First-principles data

Q: What does DFT (r2SCAN) give for barium lanthanum hafnium nitride (BaLa₆Hf₁₄N₂₁) [P3̄, No. 147]?
A: The magnetic moment is 0.00 Bohr magnetons per atom.

Q: What does r2SCAN+rVV10 give for the (010) surface of Cd5(SH)S4Cl [Pmn21]?
A: The semilocal IP is 7.68 eV and the electron affinity E_ea calculated with a semilocal XC functional is 5.87 eV.

Q: What does r2SCAN+rVV10 give for the (110) face of cesium uranium oxide (Cs₂UO₄) [Pbam, No. 55]?
A: The ionization energy is 3.33 eV.

Task: estimate the r2SCAN+rVV10 result for AcTe3 [Cmcm].
Answer: V/N 34.3 A^3/atom